Calculated properties

r2SCAN meta-GGA predicts that LaSe2Tl in R-3m, No. 166 has a calculated least direct gap of 2.61 eV and a calculated band gap with spin-orbit coupling of 1.98 eV.